Compound	Symmetry	Method	Result
SrCrF4	P4/mmm	r2SCAN+U	calculated band gap Eg 3.5 eV
ordered Ba0.5Sr0.5S2	C2	HSE	calculated smallest direct gap 2.61 eV